Calculated properties

Crystal, Symmetry, Functional, Mixing energy relative to TiCo₃ and TaCo₃ in the I4/mmm structure [meV per atom]
orthorhombic TaTiCo₆, Cmmm, EAM (force field), -1.565